We ran DFT (PBEsol) on cubic Ba2SnPbO6 in Fm-3m (remark: doubtful: the cell and its end members may not have kept one structure) and found that its mixing energy relative to BaSnO3 and BaPbO3 in the Pm-3m structure is 2.911 meV per atom.